Calculated properties

Q: What does OFR2 give for Sr<sub>2</sub>As<sub>3</sub>P<sub>3</sub> (Cm, monoclinic) (remark: doubtful: it includes the strain energy of another functional's geometry)?
A: The formation energy referenced to the C2/m phases of SrP<sub>3</sub> and SrAs<sub>3</sub> is 29.83 meV/atom.

Q: What does PET-OMat-S (machine-learned potential) give for Li substituting for Au (9-fold site) in BaAu3Si (I4mm) (1 in 15)?
A: The energy of substitution is 0.02 eV.